Simulation summary

w-ZnS:Cd with Cd at 41.7% of cation sites, stress-free, Zn28Cd20S48 SQS supercell, one configuration
functional: HSE06 on r²SCAN+rVV10 geometries
remark: this method missed its lab check
calculated electronic band gap (counting any defect levels): 2.79 eV

amorphous InGaZnO4 with 6.9 OH per nm², band of the O-H stretch of OH bonded to Ga and Mo (one mode per cell) at the reacting site after the step O-H* + MoO2Cl2 → O-MoO2Cl* + HCl, 1.2 nm² cell
functional: r²SCAN+rVV10
remark: not checked against measurements; one small patch, and a learned potential made the glass; the product may have lower forms
IR band intensity per simulation cell (electric field along the surface normal): 8.9 km/mol

2H-molybdenum(IV) selenide [P63/mmc, hexagonal], Ca_Mo
functional: DD-RSH-CAM
ZPL energy for hole capture by the -2 charge state: 0.94 eV
relaxation energy E_rel (hole capture, initial charge -2): 0.03 eV
peak emission energy Eem for hole capture at charge -2 (if radiative): 0.91 eV
photoluminescence linewidth at room temperature for recombination of a valence-band hole with the defect in charge state -2: 0.09 eV

Ge–Ge bond breaking in GeH(GeH3)(OH)–GeH3 by neutral HF accompanied by H3O⁺ in aqueous medium, a molecular model of germanium, 1 M pre-complexed etchant, +3 explicit H2O, associative route
functional: LC-ωPBE-D3(BJ)/SMD//B3LYP-D4
remark: this method missed its lab check; the change with temperature is unreliable; ωB97M-V's barriers for Ge and SiGe are far above those from measured etch rates
log₁₀(k_TST/s⁻¹) per bond (80 °C, [preassociated etchant] = 1 M): -11.9

N(CH3)3* → CH3N(CH2)CH3* + H* on Al/Cu-terminated η2-CuAl(001) (axes b < c < a)
functional: rev-vdW-DF2
remark: not checked against measurements
reaction energy at infinite separation of the adsorbed species: -0.05 eV

Ru [Fm-3m], in shear on (001) along [100], other stresses relaxed
functional: PBEsol
remark: past the first instability in r2SCAN
shear force per unit deformed area at 7% shear strain: 18.2 GPa
shear force per unit deformed area at 10.5% shear strain: 25.9 GPa
shear force per unit deformed area at 14% shear strain: 32.2 GPa
shear force per unit deformed area at 17.5% shear strain: 36.9 GPa
shear force per unit deformed area at 21% shear strain: 39.3 GPa
shear force per unit deformed area at 21.9% shear strain: 39.4 GPa

diamond cubic elemental silicon, As_Si-S_Si pair, lowest-energy structure taken separately for each charge
functional: HSE06
CTL (+1/0) referenced to the valence band edge, cell volume changed hydrostatically by -1.5%: 1.033 eV
CTL (+1/0) referenced to the valence band edge, cell volume changed hydrostatically by +1.5%: 1.059 eV
thermodynamic transition level +1/0 above the valence band edge for -2% biaxial strain on (001), in the most stable defect orientation: 0.873 eV
CTL (+1/0) from the valence band edge at -1% strain, [110] uniaxial loading, most favourable orientation: 0.972 eV
CTL (+1/0) from the valence band edge at +1% strain, [110] uniaxial loading, most favourable orientation: 1.030 eV

reaction Ir(MeCp)(cod)* → Ir(MeCp)* + cod* on Ir(211) precovered with 7.7 CO per nm², 1.82 nm² cell, cod: 1,5-cyclooctadiene
functional: rev-vdW-DF2
remark: this method missed its lab check on clean surfaces' barriers; a lower path may have been missed; DFT didn't follow the whole path
activation barrier relative to the adsorbed reactant: 1.52 eV
saddle-point energy with respect to the gaseous reactant: 0.15 eV

hydroxylated w-ZnO(0001) with a bridging OH coverage of 5.6 nm⁻², C atom (bonded to 3 H and C; C-C 1.50 Å) of intact adsorbed acetylacetone (enol), θ = 0.92 nm⁻²
functional: HSE06 ΔSCF on r²SCAN+rVV10 geometries
remark: not checked against measurements; the slab has an unscreened polarization field; at best metastable, as a reacted form is lower; a bond of the surface opens
carbon 1s core-electron binding energy shift (ΔCEBE) relative to the C site bonded to 3 H and one C in gaseous H(acac), 1.50 Å from its non-hydrogen neighbor: -2.45 eV

clean (0001) face of Al2O3 in the alpha phase, C atom (in C11H10Co2O5; bonded to 3 H and C; one of 3 alike) of the adsorbed product of the step CCTBA → CO* + C11H10Co2O5* (CCTBA dissociates at its Co-C bond), θ = 0.73 nm⁻²
functional: r²SCAN on r²SCAN+rVV10 geometries
remark: the product may have lower forms
initial-state Bader charge of C (no core hole): 0.06 e
final-state Bader charge of C, including the core-hole charge: -1.06 e
Bader electrons gained by the adsorbate upon core-hole creation (overestimates the charge transfer): 0.13
max–min spread in initial-state C 1s chemical shifts among like atoms: 0.15 eV

niobium diboride [P6/mmm, hexagonal], Fe_B
functional: optB86b-vdW on r²SCAN geometries
remark: not checked against measurements
dissolution energy of Fe with elemental bulk Fe and B as reference states: 0.79 eV

an extra Ru atom in amorphous Y2O3, mean over cells' lowest sites
functional: PBEsol on r²SCAN geometries
remark: not checked against measurements; a learned potential made the glass
E(+3/+4) - E_VBM: 0.90 eV
E(+2/+3) - E_VBM: 1.32 eV
E(0/+2) - E_VBM: 2.21 eV

bare tetragonal SrTiO3(001), TiO2-ended, ordered monolayer of the phosphonic acid C10H6F17O3P (R-PO(OH)2 → RPO3H* + H*, R = 1H,1H,2H,2H-perfluorodecyl, H* on a surface anion), 3.3 molecules per nm², 1 per cell
functional: r²SCAN+rVV10 on rev-vdW-DF2 geometries
remark: this kind of calculation missed its lab check; such changes were mostly too negative
vacuum level shift ΔE_vac on coating, excluding band bending: 1.06 eV

amorphous InGaO_x (In/Ga = 1/2), Ga atom (with a share of the trapped electrons; neighbours O at 1.92, 1.94, 2.00 and 2.04 Å; nearest metal Ga at 2.49 Å; 3.25 Å from the defect) at interstitial H (charge -1; as a hydroxyl; nearest metals Ga at 2.4 Å, In at 2.6 Å, Ga at 2.7 Å, Ga at 2.8 Å and Ga at 3.1 Å)
functional: r2SCAN
remark: such values missed their lab check; a learned potential made the glass; metals trap two of the electrons, and in HSE06 such forms are almost never as stable as charge +1; includes a lasting rearrangement of the glass
C_Q (e²qQ/h) of ⁷¹Ga: -13.3 MHz
electric field gradient asymmetry parameter: 0.26

reaction Ni(iPr-dad)2(g) + 10/3 (CH3)2NNH2(g) → Ni(s) + 32/3 CH3NCH2(g) + 4/3 CH4(g), iPr-dad: 1,4-diisopropyl-1,4-diazabutadiene
functional: r²SCAN+rVV10//rev-vdW-DF2
remark: this method missed its lab check, putting depositions too far uphill
reaction energy (electronic): 6.85 eV
ΔG at 200 °C with each gas at 1 bar: -0.65 eV
ΔG at 300 °C with each gas at 1 bar: -2.01 eV
ΔG at 400 °C with each gas at 1 bar: -3.37 eV

one adsorbed Ag atom on an Nb(110) substrate
functional: r²SCAN+rVV10
nearest Nb neighbor distance in the transition-state geometry of the most favorable hop: 2.74 Å
height h at the TS of the most favorable hop, above the top atom of the clean surface: 2.24 Å
Bader charge at the saddle point of the lowest-barrier hop: -0.41 e
adatom spin moment magnitude (Hirshfeld) at the lowest-barrier hopping saddle point: 0.00 Bohr magnetons

rhombohedral perovskite lanthanum aluminium oxide, vanadium incorporated on the aluminum sublattice
functional: HSE06
dNN(V–O) at q = +2: 1.86 Å
distance of the V atom from the lattice site, charge +2: 0.00 Å
dNN(V–O) at q = +1: 1.87 Å
distance of the V atom from the lattice site, charge +1: 0.00 Å
dNN(V–O) at q = 0: 1.96 Å
distance of the V atom from the lattice site, charge 0: 0.00 Å

bare Ge(100) p(2×2) surface with tilted dimers, Hf atom (bonded to 4 I, and to Ge of the surface) of intact adsorbed HfI4, θ = 0.78 nm⁻²
functional: PBEsol ΔSCF on r²SCAN+rVV10 geometries
remark: not checked against measurements; less sure, as electrons probably drifted into a level that the hole pulls down; less sure for a transition metal in a compound
Hf 4f7/2 binding energy shift relative to Hf bonded to 4 I in gas-phase HfI4: -1.84 eV

metallic silver [Fm-3m, cubic], calcium on a silver site at a coherent twin boundary (CTB) on (111)
functional: RPBE on rescaled r²SCAN geometries (VASP)
remark: not checked against measurements
segregation energy at the site closest to the fault plane (negative = bound): -0.017 eV

gold in place of an tungsten atom in amorphous W36Si14N50, averaged over sites
functional: RPBE on r²SCAN geometries
remark: not checked against measurements; a learned potential made the glass; some hops differ from the host atom's; only 2 sites gave a value; sites were chosen for an easy hop of the host's atom
Eb(solute–V_W), neighbouring pair, positive for attraction: 0.77 eV

SiHN(C(CH3)(NCH3))(CH3) adsorbed on Ni/Si-terminated NiSi(010) (axes b < a < c)
functional: rev-vdW-DF2
remark: this method missed its lab check
formation energy w.r.t. CH4(g) + NH3(g) + SiH4(g) + H2(g): 1.91 eV

amorphous indium gallium zinc oxide with an atomic ratio of In:Ga:Zn = 1:3:6, O atom (bonded to 1 In and 3 Zn; 3.24 Å from the defect) at an O vacancy (charge 0; the missing O was bonded to 4 Zn; nearest metals Zn at 1.6 Å, Zn at 1.8 Å, Zn at 1.9 Å, Zn at 2.6 Å and Ga at 3.5 Å)
functional: r2SCAN
remark: such values missed their lab check; a learned potential made the glass
nuclear quadrupole coupling constant C_Q of ¹⁷O: -1.00 MHz
electric field gradient asymmetry parameter: 0.79

hydroxylated monoclinic HfO2(001), with 7.6 bridging OH per nm², Sn atom (in C8H25N4Sn; bonded to 4 N, and to 2 O of the surface) of reacted Sn(NMe2)4 (turned into C8H25N4Sn (with H from the slab, on Hf and O)), coverage 0.95 per nm²
functional: r²SCAN on r²SCAN+rVV10 geometries
remark: other products may be lower
initial-state Bader charge of Sn (no core hole): 2.26 e
final-state Bader charge of Sn, including the core-hole charge: 2.47 e
Bader electrons gained by the adsorbate upon core-hole creation (overestimates the charge transfer): 0.24

amorphous In-Ga-Zn oxide (In:Ga:Zn = 2:1:2), O atom (bonded to 3 In and 1 Zn; 3.29 Å from the defect) at interstitial H (charge -1; as a hydroxyl; nearest metals Zn at 2.4 Å, In at 2.5 Å, Zn at 2.7 Å, In at 2.9 Å and In at 3.0 Å)
functional: LAK on r²SCAN geometries
remark: such values missed their lab check; a learned potential made the glass; it may ionize in a larger cell; metals trap two of the electrons, and in HSE06 such forms are almost never as stable as charge +1
nuclear quadrupole coupling constant C_Q of ¹⁷O: 2.11 MHz